Calculated properties

S2Ta, two-dimensional crystal, parallel-stacked bilayer, S on top of Ta
functional: rev-vdW-DF2
density of states within about 0.2 eV of the Fermi level: 0.744 states/eV per atom

NbS2, sheet, two layers, turned 180°, S over a hollow
functional: vdW-DF-cx
density of states within about 0.2 eV of the Fermi level: 0.821 states/eV per atom

In2Te3, sheet, two layers, parallel, Te over In
functional: LDA
density of states within about 0.2 eV of the Fermi level: 0.553 states/eV per atom

Se2Ta, two-dimensional crystal, two monolayers stacked with a 180° twist, selenium above selenium
functional: PBE+D3(BJ)
density of states within about 0.2 eV of the Fermi level: 0.804 states/eV per atom
binding energy of the two layers: 0.384 J/m²